{"compound": "the gas-phase dissociative ionization e⁻ + PdCp(allyl) → PdCp + allyl⁺ + 2 e⁻", "method": "CCSD(T)//ωB97X-D3(BJ)", "remark": "not checked against measurements; a structure keeps a stray imaginary mode", "0 K thermochemical threshold energy [eV]": 11.40}
{"compound": "Ge dangling bond backed by two Si and one Ge near the interface of SiO2 on relaxed Si0.25Ge0.75(001)", "system": "0.9 Å into the Si0.25Ge0.75 from interface 1, total charge 0, reaction: Ge-H → H in one of that atom's back bonds", "method": "r2SCAN meta-GGA", "remark": "one path at one site in one model; the products have a lower arrangement; the same calculation in HSE06 missed its lab check", "back-reaction barrier, Eb,rev [eV]": 0.18, "reaction energy (negative = exothermic) [eV]": 1.37}
{"compound": "vacant O site in low-density amorphous InGaZnO4 (mass density 4.75 g/cm³)", "system": "sample #1 (168 atoms), Fermi level at the CBM, relative to ½O2", "method": "HISS", "remark": "a learned potential made the glass; not checked against measurements; corrected for the glass's own relaxation", "formation energy of the energetically most favourable site, charge +2 [eV]": 3.86}
{"compound": "antipolar orthorhombic (Pbca) HfO2 with Er on 6.25% of the cation sites and compensating vacancies on 1.56% of the O sites", "system": "clamped to the polar phase's (111) plane at -2% biaxial strain, in its own lowest orientation, one quasi-random Hf30Er2O63 cell", "method": "r2SCAN+rVV10", "Q_Bader(Er), mean [e]": 2.21, "Q_Bader(Hf), mean [e]": 2.72, "Q_Bader(O), mean [e]": -1.37}